Computed values

| Crystal | Symmetry | Case | lab value | Functional | Remark | Result |
|---|---|---|---|---|---|---|
| Ti₂Ta₂Ni₂C(1 0 1) surface | I-4m2 | - | - | DFT-r2SCAN | on the Ta side of (101), with the saddle 0.85 eV below the gas | r2SCAN NH₃(g) dissociative chemisorption barrier 0.00 eV |
| NaAlTi₃O₈(1 1 0) surface | Cm | - | - | DFT-r2SCAN | - | surface formation energy 1.0 J m⁻² |
| Pb₁₅Zr₁₆WO₄₈ | P1 | - | - | DFT-r2SCAN | - | site magnetic moment (max.) 1.57 μB; magnetization 0.00 T; energy gain of the FM state over the most stable alternative spin configuration -1 meV per magnetic atom |
| Nd₃TiSb₅ | P6₃/mcm | - | - | DFT-r2SCAN | - | ΔE_f -1.1 eV/atom |
| Co₂NbSi | Fm-3m | - | - | DFT-r2SCAN | - | net spin moment 0.7 μB/atom |
| CuInSiTe₄ | I-4 | - | - | HSE06+D3 | - | average volume per atom 30 Å^3/atom |
| PdBe₃Cd₄Sn₈P₁₆ | I-4 | - | - | DFT-r2SCAN | - | elastic shear modulus 30 GPa; E 79 GPa |
| W₃Ga₂ | P4/mbm | - | - | DFT-r2SCAN | - | net spin moment 0.0 μB/atom |
| rhombohedral perovskite LaAlO₃ | - | - | band gap 5.6 eV (perovskite) | DFT-r2SCAN | - | calculated VBM–CBM gap 4.4 eV |
| InTe | P6₃/mmc | neutral Te vacancy defect (Vac_Te), Te-rich | - | r2SCAN+rVV10 | - | defect formation energy 2.4 eV |
| Cd2Sn2SbAs3 | C2 | Ge on Sb's site | - | a hydrogen-like model (on r2SCAN+rVV10's band mass) | a hydrogen-like estimate | acceptor level position above E_v 0.10 eV; depth of the deepest CTL from the closest band edge 0.09 eV |
| CeCo₉Si₄ | I4/mcm | - | - | DFT-r2SCAN | - | elastic shear modulus 68 GPa; E 184 GPa |
| ErAlO₃ | Pnma | - | - | DFT-r2SCAN | - | theoretical density 8.05 g/cm³; energy above the convex hull of competing phases -2 meV atom⁻¹ |
| KAu₂Bi₄(2 1 0) surface | P4₂/mnm | - | - | r2SCAN+rVV10 | - | surface formation energy 0.5 J m⁻² |
| Y₃Ni₁₉B₁₀(3 1 0) surface | C2/m | nonmagnetic calculation | - | DFT-r2SCAN | - | surface formation energy 2.3 J m⁻² |
| Ca₂CuIn₃ | Cm | - | - | DFT-r2SCAN | - | net spin moment 0.0 μB/atom |
| tetragonal LaVO₄ | - | K atom occupying a La lattice site (K_La) | - | r2SCAN, against HSE06's band edges | - | depth of the deepest CTL from the closest band edge 1.35 eV; peak emission energy E_em of the defect 2.63 eV; classical capture barrier 2.84 eV |
| BaW₂O₆ | C2/m | - | - | r2SCAN+U | - | ΔE_f -2.5 eV/atom |
| CaY15Pt16P16 | Fmm2 | - | - | DFT-r2SCAN | - | elastic shear modulus 53 GPa; E 140 GPa |
| MgV₄O₈(0 0 1) surface | Imm2 | on: anion, u: V 3 | - | r2SCAN+U with 3 eV on V | - | ΔE_H* (anion site) -1.23 eV |
| GeNb₂O₆ | C2/c | Li atom occupying a Ge lattice site (Li_Ge) | - | the study of a defect (r2SCAN, against HSE06's band edges) | - | E_form (mid-gap Fermi level, growth conditions favoring the defect) 0.71 eV |
| NaGaTe₂ | I4/mcm | neutral Ga vacancy defect (Vac_Ga), Ga-rich | - | DFT-r2SCAN | - | defect formation energy 2.8 eV |
| Nb4InC2 | Cmcm | - | - | DFT-r2SCAN | - | B_0 204 GPa |
| beta-Ga₂O₃ | C2/m | N atom occupying an O lattice site (N_O) | - | r2SCAN, against HSE06's band edges | - | donor energy level below the bottom of the conduction band 2.80 eV; depth of the deepest N level 1.38 eV; acceptor level position above E_v 3.02 eV |
| LaPtGa₂ | Cmcm | - | - | DFT-r2SCAN | - | elastic shear modulus 31 GPa; E 85 GPa |
| ThCr2Si2-type LaCo2Si2 | I4/mmm | (103) surface | - | DFT-r2SCAN | - | vacuum work function 3.6 eV |
| Lu₈AgGe₃O₂₀ | P1 | - | - | DFT-HSE06 | - | calculated VBM–CBM gap 2.0 eV |
| Sr₁₆SnSi₇O₃₂ | P1 | - | - | r2SCAN0 | - | calculated VBM–CBM gap 6.8 eV |
| ordered Mg₀.₂Zn₀.₈Te | I-4m2 | - | - | DFT-HSE06 | - | calculated VBM–CBM gap 2.4 eV |
| Hf₅ZrN₅ | C2/m | He at an interstitial site (Heᵢ) | - | DFT-r2SCAN | - | binding energy for single-He insertion -3.47 eV; relaxation volume Ω_rel of an interstitial helium atom 4.0 Å3; change in total magnetization of the cell upon insertion of one He atom 0.00 μB |
| Ge₂S | Cmcm | - | - | r2SCAN+D4 | - | net spin moment 0.0 μB/atom |
| kusachiite (Bi₂CuO₄) | - | (0 0 1)-oriented surface | - | DFT-r2SCAN | - | ionization potential (IP) 4.9 eV |